First-principles data

Calculations on cubic H6Li2Pt [Fm-3m, No. 225] with r2SCAN+rVV10 yield an E_form of -0.42 eV/atom.

With r²SCAN, we obtain for orthorhombic PtSSi [Pmn21, No. 31] an E_form of -0.79 eV/atom.

Calculations on cubic Sb7Tc3 [Im-3m, No. 229] with r²SCAN yield an E_form of -0.10 eV/atom.

Calculations on CsAgF6 [R-3] with r2SCAN+rVV10 yield an E_form of -1.57 eV/atom.

With PBE, we obtain for hexagonal Ga2LaRh3 [P6/mmm, No. 191] an E_form of -0.80 eV/atom.

With r2SCAN+rVV10, we obtain for Tl3HgBr4 [P4/mmm] an E_form of -0.76 eV/atom.

Calculations on LiLu2CuTe4 [P-1] with r2SCAN+rVV10 yield an E_form of -1.17 eV/atom.

With r²SCAN, we obtain for LaAuAl3 [I4mm] an E_form of -0.72 eV/atom.